anticotunnite Li2O, +1.5% uniaxial strain parallel to [001]
functional: mBJ
remark: doubtful: the differences between the cells may be largely numerical noise or rounding
mean electron effective mass: 0.79 electron masses

Sr2Ca2AsBiO in I4mm, (110) biaxial strain, ε = +3%
functional: r2SCAN
mean electron effective mass: 0.25 electron masses